Compound & Space group & System & Functional & Remark & Result & experiment \\
\hline
Mg$_{3}$Au & - & (0001) slab, around 8 Å in thickness & GGA-PBEsol & - & WF 3.3 eV & - \\
B2 NiAl & Pm-3m & - & GGA-PBEsol & - & electronic density of states near the Fermi level (within about 0.2 eV) 0.422 states/eV per atom; average electron speed at the Fermi level 6.969 10⁵ m/s & - \\
stishovite (SiO2) & P42/mnm & (100) surface, 12.7 Å film & PBE+D3 & - & ionisation energy 8.5 eV & SiO2 (amorphous): ionisation energy = 9.4 eV \\
MgZn$_{3}$S$_{2}$Se$_{2}$ & P3m1 & (11$\bar{2}$0) surface plane, slab thickness = 6.0 Å & PW91 & - & computed minimum direct band gap 2.410 eV & - \\
TiFe & - & (110) slab, ~12 Å thick, outermost Fe replaced by Ru & AM05 & - & electronic density of states near the Fermi level (within about 0.2 eV) 0.633 states/eV per atom & - \\
InSbSeSTe & - & 2D slab & LDA & doubtful & ionisation energy 6.0 eV & - \\
ordered Hf$_{0.75}$Ti$_{0.25}$N & Pm$\bar{3}$m & substitutional vanadium on the titanium site, 1 in every 4 substituted & GGA-PBE & doubtful & electronic density of states near the Fermi level (within about 0.4 eV) 0.374 states/eV per atom; total spin magnetic moment of the cell 1.487 μ_B; maximum spin magnetic moment on a single atom 1.629 μ_B & - \\
BiSbTe$_{3}$ & - & 2D slab & GGA-PBEsol & - & average in-plane Young's modulus Y$_{2D}$ 55.01 N/m & - \\